DFT results

Formula; Symmetry; Functional; Result
Ba7Ge(BO3)6; R-3; r2SCAN meta-GGA; "hole effective mass in the ab plane 12 m0; c-axis hole effective mass 12 m0"
La3RhPd2In2Sn; No. 38; r2SCAN meta-GGA; "interband part of Im ε(ω) at a photon energy of 3 eV 12; interband part of Im ε(ω) at a photon energy of 5 eV 7.7"
BiMnPa2O8; No. 82; r2SCAN meta-GGA; manganese site moment 3.26 Bohr magnetons
Ba2AuAl4Ge3; P-4m2; r2SCAN meta-GGA; "σ_abs/V for a small spherical nanoparticle in water at λ = 400–700 nm 14 μm²/μm³; σ_abs/V for a small spherical nanoparticle in water at λ = 700–1350 nm 4.7 μm²/μm³"